Calculated properties

Compound  Space group  Case  Method  Remark  Result
trigonal Pd2Al3  No. 164  freestanding [0001]-oriented nanowire, 0.97 nm in diameter,, 24 atoms per unit cell, composition Al14Pd10  r²SCAN  -  Fermi-level DOS per atom 0.431 states/(eV atom)
amorphous In-Ga-Zn oxide (In:Ga:Zn = 3:1:1)  -  In atom (with a share of the trapped electrons; neighbours O at 2.14, 2.15, 2.23 and 2.41 Å; nearest metal In at 2.85 Å; 4.0 Å from the defect) at interstitial H (charge -1; as a hydroxyl; nearest metals Zn at 2.3 Å, In at 2.5 Å, Zn at 2.5 Å, In at 2.7 Å and In at 3.0 Å)  r²SCAN  not checked against measurements; a learned potential made the glass; metals trap two of the electrons, and in HSE06 such forms are almost never as stable as charge +1; without the cell's charged background, about 0.2 eV higher per unit of positive charge; with the core hole its sign may differ  initial-state ΔBE(In 1s) vs. the In mean in the defect-free film 0.10 eV; initial-state In 1s core-level shift (CLS) from the same atom's binding energy in the pristine structure -0.04 eV
Nb solute at the hcp Ru Σ7 (0001) twist grain boundary  -  Ru-site substitution at the site of greatest compression, GB area per solute 1.33 nm²  r²SCAN  this method missed its lab check  dopant or impurity segregation energy, bulk Ru substitutional site as zero (negative if trapped) -0.03 eV
rutile TiO2  P42/mnm  Hg on Ti's site, net spin 1 μB at charge -1 and 0 μB at charge -2  HISS + one-dimensional multiphonon theory with HSE06 coupling  one charge is never the lowest (negative U); depends on the cell's size; the host also self-traps holes; from an extrapolated curve; other routes probably dominate; such values missed their lab check badly, and real capture can be far faster  direct multiphonon hole capture cross-section at 300 K, charge state -2 6.6e-18 cm²
AlI3 adsorbed on Al/Sc-terminated Al3Sc(111) precovered with 7.7 Br per nm²  -  1.16 nm² cell  rev-vdW-DF2  -  net Bader charge of the adsorbate 0.05 e; change in work function due to adsorption 0.77 eV; upper end of the adsorbate's harmonic vibrational spectrum 378 cm-1
CH2CHCH* → CH2CCH* + H* on Al/Rh-terminated RhAl(110) with 5.9 preadsorbed Al(CH3) per nm²  -  in-plane cell area 1.01 nm²  harmonic transition-state theory on optB88-vdW//rev-vdW-DF2  the same calculation in rev-vdW-DF2 missed its lab check on clean surfaces' barriers; an adsorbed state may be short-lived; the barrier may be far too high, as the path may not begin at the reactant's lowest pose; the layer rearranges into a higher form than its reference, and a lower one may exist; only an estimate, as no saddle converged  log₁₀(k_−1/s⁻¹), reverse step, per site with θ = 1 for each reacting adsorbate, T = 300 °C 6.9
reaction N2H4* + F* → NH2NH* + HF* on Mo(321) precovered with 10.8 F per nm²  -  in-plane cell area 1.11 nm²  RPBE//rev-vdW-DF2  it binds differently on the clean surface  change in transition-state energy from the clean surface, with both energies relative to the gas 1.94 eV
amorphous Ga-Zn-O with Ga:Zn = 1:2  -  O atom (bonded to 4 Zn; 2.66 Å from the defect) at interstitial H (charge -1; as H on metal; nearest metals Zn at 1.6 Å, Zn at 1.7 Å, Zn at 2.3 Å, Zn at 2.5 Å and Ga at 2.9 Å)  LAK on r²SCAN geometries  such values missed their lab check; a learned potential made the glass; usually not the lowest form at this charge  C_Q(¹⁷O) 2.99 MHz
ferroelectric LiTaO3  R3c  Nb on Li's site  r²SCAN  -  shortest Nb–O bond length, q = +4 1.92 Å; displacement of Nb from the lattice site in charge state +4 0.04 Å; shortest Nb–O bond length, q = +3 1.93 Å; displacement of Nb from the lattice site in charge state +3 0.11 Å; shortest Nb–O bond length, q = -1 2.18 Å; displacement of Nb from the lattice site in charge state -1 0.40 Å
hydrogenated amorphous silicon, with 10% H (modelled as H12Si108)  -  reaction Si-H + CH3OH → Si-OCH3 + H2 of one molecule with one Si-H bond, at one 1.5 Å bond picked as typical, with the attacked Si bonded to H at 1.50, Si at 2.33, Si at 2.35 and Si at 2.48 Å, and the leaving H to 1 Si  r²SCAN+rVV10  this method missed its lab check on reaction energies; a learned potential made the glass; some cells of the glass have a lower form  ΔG_rxn (25 °C, gas-phase byproduct, each gas at 1 bar) 0.06 eV; ΔG_rxn (400 °C, gas-phase byproduct, each gas at 1 bar) 0.31 eV; ΔG_rxn (900 °C, gas-phase byproduct, each gas at 1 bar) 0.60 eV
a-InGaZnO (In:Ga:Zn = 3:1:2)  -  In atom (bonded to 5 O; 2.68 Å from the defect) at an O vacancy with one H 4.4 Å away (charge -1; as H on metal; the missing O was bonded to 3 In; the metals nearest to the vacant site are In at 1.5 Å, In at 2.2 Å, Ga at 2.5 Å, In at 2.7 Å and In at 3.5 Å)  HSE06 on r²SCAN geometries  such values missed their lab check, which had only other elements; a learned potential made the glass; it may ionize in a larger cell; metals trap two of the electrons, and in HSE06 such forms are almost never as stable as charge +1; includes a lasting rearrangement of the glass  ¹¹⁵In quadrupolar coupling constant C_Q -233 MHz
W on Ga's site with added H near the interface of amorphous Al2O3 on β-Ga2O3(-201)  -  0.3 Å inside β-phase Ga2O3 from interface #1  HSE06  one site in one model; the passivant doesn't stay bonded at the defect; not checked against measurements  binding energy (positive if bound) relative to interstitial H 4.3 Å into the β-Ga2O3 (Fermi level at the VBM of β-Ga2O3) -0.06 eV; binding energy (positive if bound) relative to interstitial H 4.3 Å into the β-Ga2O3 (Fermi level at mid-gap of β-Ga2O3) -0.06 eV
β-Si3N4(0001) (NH2: 6.0 nm⁻², NH: 6.0 nm⁻²)  -  band of the Si-N stretch of NH2 bonded to Hf and Si (the lower in wavenumber of 2 such; one mode per cell) at the reacting site after the step N-H* + HfBr4 → N-HfBr3* + HBr, in-plane cell area of 1.5 nm²  r²SCAN+rVV10  the product may have lower forms  mean bond distance of the stretching bonds 1.790 Å; Cartesian interatomic force constant along the bond 12.7 eV/Å²
amorphous Ni50Zr50 with one Ni atom replaced by Be  -  average over sites  RPBE on r²SCAN geometries  the same calculation in r2SCAN missed its lab check; a learned potential made the glass; only 2 sites gave a value; sites were chosen for an easy hop of the host's atom  Ea(vacancy hop) − Ea(Ni self-hop), from barrier difference minus vacancy binding 0.13 eV
O2 on an initially clean (100) surface of TiC  -  not dissociated, surface concentration 0.82E14 cm-2  r²SCAN+rVV10  at best metastable, as a reacted form is lower in r2SCAN+rVV10  surface preparation energy (distortion to the adsorption geometry) 1.11 eV; deformation energy of the adsorbate 0.83 eV; ΔE_int of the deformed adsorbate and slab -2.64 eV; ΔEc,nl on adsorption (nonlocal dispersion term) -0.15 eV; ZPE change on adsorption 0.05 eV; highest normal-mode wavenumber of the adsorbate in the harmonic approximation 919 cm-1
a-InGaZnO (In:Ga:Zn = 2:3:1)  -  Ga atom (bonded to 4 O; to 5 O without the defect; 3.02 Å from the defect) at an O vacancy (charge +2; the missing O was bonded to 2 Ga and 1 Zn; nearest metals Zn at 2.2 Å, In at 2.5 Å, Ga at 2.7 Å, Ga at 3.0 Å and Zn at 3.2 Å)  r²SCAN  such values missed their lab check; a learned potential made the glass  ⁷¹Ga C_Q 17.7 MHz; EFG asymmetry parameter η 0.57
luzonite Ga3AlAs4  -  Sb replacing Ga (SbGa), ordered alloy  HSE06  -  shortest Sb–As bond length, q = +2 2.59 Å; displacement of Sb from the lattice site in charge state +2 0.00 Å
β-ZrF4(-111)  -  ligand transfer F* + GaCl3 → Cl* + GaFCl2, which hands Cl to a top Zr atom (originally bonded to 6 F), 1.80 nm² cell  transition-state theory on RPBE//r²SCAN+rVV10  r2SCAN+rVV10 missed its lab check on barriers; a higher saddle may lie on the way; a lower path may exist; the barrier may be largely the molecule's release from another site  log10 r (r in s⁻¹ per free site) from the gas phase at 1 Torr, 150 °C -11.5; log10 r (r in s⁻¹ per free site) from the gas phase at 1 Torr, 250 °C -9.4; log10 r (r in s⁻¹ per free site) from the gas phase at 1 Torr, 350 °C -7.9
CH3CH2O on PF3/Rh(111) at a precoverage of 3.0 PF3/nm²  -  in-plane cell area 1.01 nm²  rev-vdW-DF2  -  shortest O–Rh bond length between adsorbate and surface 2.11 Å; C–H bond length in the adsorbate 1.10 Å; r(C–C) within the adsorbate 1.51 Å; C–O bond length in the adsorbate 1.45 Å
pristine AlN (10-10) facet  -  C atom (in C9H24HfN3; bonded to 2 H, N and C; one of 3 alike) of reacted Hf(NEtMe)4 (split into C9H24HfN3 (on Al and N) and C3H8N (on Al)), surface concentration Γ = 0.59 nm⁻²  r²SCAN ΔSCF on r²SCAN+rVV10 geometries  not checked against measurements; other products may be lower  C 1s CLS relative to C bonded to 2 H, one N and one C in an isolated Hf(NEtMe)4 molecule 0.00 eV; initial-state C 1s CLS referenced to C bonded to 2 H, N and C in Hf(NEtMe)4 vapor 1.24 eV; final-state relaxation contribution to the C 1s XPS shift relative to C bonded to 2 H, N and C in the gas-phase Hf(NEtMe)4 molecule -1.24 eV
o-HfO2  No. 29  F replacing O complexed with Sr replacing Hf (FO–SrHf), charge 0, spin 1/2, on the O site with 3 Hf at a mean 2.10 Å, about C1 symmetry, nucleus: Sr with 7 O at 2.31 to 3.04 Å and 1 F at 2.44 Å, part of the defect, 2.33 Å from the atom with the most spin  r²SCAN on HSE06 geometries  this charge is never the stable one; the electron may be partly the host's own; the isotropic part lacks core polarization  a_iso(⁸⁷Sr) -23.6 MHz; b(⁸⁷Sr) (hyperfine convention A∥ = a + 2b) -7.14 MHz
amorphous In-Zn-O with In:Zn = 2:1  -  O atom (bonded to 4 In at 2.16 to 2.39 Å), undefected host, quenched structure no. 5  r²SCAN with semicore states  such values missed their lab check; a learned potential made the glass  C_Q(¹⁷O) 4.26 MHz
gaseous VO(OMe)2  -  name: dimethoxooxovanadium  binary-encounter-Bethe (BEB) theory on Hartree-Fock orbitals with an ωB97M-V threshold  not checked against measurements; its ionization threshold is unsure  σ_ion (total, electron impact, 10 eV) 0.0781 Å²; σ_ion (total, electron impact, 12 eV) 0.194 Å²; σ_ion (total, electron impact, 15 eV) 0.991 Å²; σ_ion (total, electron impact, 20 eV) 3.26 Å²
2H-WSe2  -  W monovacancy (VW), spin state with total moment 2 μB for defect charge -2 and 1 μB for defect charge -3  HSE06  the spin is unsure; an unsure charge correction  generalised configuration coordinate offset ΔQ between the -2 and -3 charge states 2.33 amu^½ Å; maximum ionic displacement between the -2 and -3 charge states 0.08 Å